Computed values

Ba2Pb4HfO8 [I4/mmm], at 3 GPa; hybrid DFT (HSE06); unit cell dimension a 7.276 Å; length of lattice vector c 10.34 Å; theoretical density 8.551 g/cm³; average nearest-neighbor distance 2.357 Å; minimum first-shell distance around O 2.095 Å; longest O bond length in the first coordination shell 2.586 Å
TaMnC [P-62m]; PET-OMat-S (machine-learned potential); arithmetic mean of the Voigt and Reuss shear moduli 189.2 GPa; modulus of elasticity (Hill average) 473.9 GPa; elastic stiffness coefficient c11 565.5 GPa; elastic stiffness coefficient c12 187.3 GPa; elastic stiffness coefficient c13 210.2 GPa; elastic stiffness coefficient c33 522.5 GPa
InNbS3 [P2_1/m], at the lattice parameters of AuNbS3; r2SCAN+D3(BJ); reflectance at 589 nm 33.05 %; real part of the complex refractive index at 589 nm 2.803; imaginary refractive index (589 nm) 1.511; real part of the complex refractive index at 193 nm 1.556; imaginary refractive index (193 nm) 2.075
Rb2CaSnTe4 [I-42m]; DFT-PBEsol (remark: doubtful); direction-averaged hole mass mh (harmonic mean) 0.858 m₀
MoTaS2Se2 [P-6m2], (0001) biaxial strain, ε = -0.8%; r2SCAN+D3(BJ); unit cell dimension a 3.285 Å; length of lattice vector c 12.62 Å; theoretical density 7.026 g/cm³; average nearest-neighbor distance 2.490 Å; minimum first-shell distance around Ta 2.458 Å; longest Ta bond length in the first coordination shell 2.458 Å
Y6IrO12 [R-3], uniaxially strained by +4.5% along [0001]; hybrid DFT (HSE06); max. atomic spin moment ms 1.760 Bohr magnetons
RhGa2 [P4/mmm]; vdW-DF3-opt2 (remark: without LO-TO splitting); maximum zone-center phonon frequency (no LO-TO splitting) 249 cm-1
YAgO2 [P6_3/mmc]; GW (G₀W₀@PBE); calculated smallest direct gap 4.287 eV